crystal, space group, system, theory, remark, result, experiment
InAlPAs, Pmm2, -1.5% uniaxial strain along [001], evGW0@r²SCAN, -, calculated smallest direct gap 1.751 eV, -
cesium nickel bromide (Cs2NiBr5), I4mm, -, DFT (PBEsol), -, calculated band gap E_g 0.24 eV, -
yttrium ruthenium aluminum silicide (YRu2AlSi), I4mm, -, PBEsol+DMFT, -, calculated band gap E_g 0.00 eV, -
intermetallic LaMg6In2, P4/mmm, on the lattice of SrMg6In2, HSE06 hybrid DFT, -, calculated band gap E_g 0.00 eV, -
C1 Ga4 O4, Cmc2_1, -, r2SCAN meta-GGA, -, frequency of the highest optical mode at Γ in the computed cell 806.6 cm⁻¹, -
Al1 N2 S1 Ti4, P-6m2, -, DFT (PBEsol), -, single-crystal elastic constant C33 328.2 GPa; single-crystal elastic constant C44 145.9 GPa; Poisson's ratio (Hill) 0.218; longitudinal wave speed c_L in a polycrystal 8.495 km/s; shear sound speed (polycrystalline) 5.101 km/s; Debye characteristic temperature from elastic data 726.5 K, -
ZrAuGe2, P4/mmm, -, DFT-LDA, -, average volume per atom 17.0 Å3/atom, -
ZnVAlO4, Imma, -, r2SCAN meta-GGA, -, average volume per atom 10.0 Å3/atom, -
CdAlAsO, Pca21, -, BLYP, -, hole conductivity effective mass (directional harmonic mean) 0.572 m0, -
tin(II) iodide (SnI2), P3m1, -, DD-r²SCANH, -, calculated band gap E_g 2.72 eV, SnI2 (C2/m): band gap = 2.4 eV
ordered Hf0.5Ti0.5SeTe, P3m1, +2% biaxial strain in the (0001) plane, DFT-LDA, -, DOS near E_F (about ±0.2 eV) 0.379 states/eV per atom; elastic strain energy 6.376 meV atom⁻¹; mean in-plane stress (negative in compression) 2.060 GPa, -
TiMoSe3Te, P3m1, -, rev-vdW-DF2, -, formation energy -0.72 eV/atom, -
tantalum selenide (Ta2Se3), P2_1/m, +1.2% biaxial strain in the (100) plane, r2SCAN meta-GGA, -, average volume per atom 20.7 Å3/atom, -
La2LiZnSi2, P-6m2, -, r2SCAN meta-GGA, doubtful: two programs disagree under PBEsol, ρλ figure of merit for c-axis transport 20.65 10⁻¹⁶ Ω m², -
Au1 Se1 Sr1 Te2 Y1, Cmcm, -, DFT (PBEsol), doubtful, mean high-frequency relative permittivity 10.79; n_∞ (orientational average) 3.284, -
Al2 S1 Se2, Imm2, -, PET-OMat-S (machine-learned potential), -, "wavenumber of the lowest-lying optical phonon at the Brillouin zone centre (negative if imaginary) 70.81 cm⁻¹; lattice thermal conductivity at 300 K, averaged over x, y and z 9.199 W/mK; lattice thermal conductivity (κ_xx + κ_yy + κ_zz)/3 at 300 K with one isotope per element 9.503 W/mK", -
Bi1 Br1 Cl5 Hg1 Rb1, P1, -, DFT (PBEsol), -, bulk modulus B_0 11 GPa, -
intermetallic TaPt2Cu, Pmmm, -, HSE06 hybrid DFT, -, bulk modulus B_0 242 GPa, -
yttrium tantalum nitride (YTaN2), R-3m, -, HSE06 hybrid DFT, -, calculated band gap E_g 0.00 eV, -
hexagonal delafossite ScCuO2, -, -2% uniaxial strain along [1-100], r2SCAN meta-GGA, -, static k value 12.3, -
niobium sulfide (Nb2S), P4/nmm, -, GFN1-xTB (tight binding), -, wavenumber of the lowest-lying optical phonon at the Brillouin zone centre (negative if imaginary) 53.23 cm⁻¹, -
Ba2 Bi1 Br1 Ca2 Te2, I4/mmm, -, SCAN+rVV10, doubtful: the cell and its end members may not have kept one structure, enthalpy of mixing ΔH_mix from the I4/mmm end members Ba4BiTe2Br and Ca4BiTe2Br 64.23 meV atom⁻¹, -
spinel cadmium indate, Fd-3m, +2.4% biaxial strain in the (111) plane, DD-RSH-CAM, -, calculated band gap E_g 3.43 eV, -
intermetallic Ti3CuAl2, P2/m, -, DFT (PBEsol), -, longitudinal wave speed c_L in a polycrystal 6.531 km/s; shear sound speed (polycrystalline) 3.512 km/s; Debye characteristic temperature from elastic data 472.7 K, -
CePdP, P63/mmc, -, DFT (PBEsol), -, wavenumber of the lowest-lying optical phonon at the Brillouin zone centre (negative if imaginary) 50.42 cm⁻¹, -
KBiSSe, R3m, -, r2SCAN meta-GGA, -, calculated band gap E_g 1.64 eV, -
MgCdF4, I41md, -, mTASK, -, CBM effective mass 0.61 m0, -
ordered In0.125Ga0.875As, R3m, -, DFT (PBEsol), -, calculated band gap E_g 0.00 eV, -
strontium aluminum silicide (SrAlSi), I4_1md, -, DFT (PBEsol), -, electron-phonon resistivity at 300 K 67.5 micro-ohm cm, -
intermetallic Nb2Cu, P4/nmm, -, r²SCAN+SOC, -, calculated band gap E_g 0.00 eV, -
ordered Y2Si1.5Ge0.5O7, Pm, -, DFT (PBEsol), -, shear sound speed (polycrystalline) 3.667 km/s; Debye characteristic temperature from elastic data 517.3 K, -
KBa2InBr6, R3, -, DFT (PBEsol), -, hole conductivity effective mass (directional harmonic mean) 4.608 m0; VRH shear modulus G 3.74 GPa; E_Hill 10.35 GPa; single-crystal elastic constant C11 24.25 GPa; single-crystal elastic constant C12 16.97 GPa, -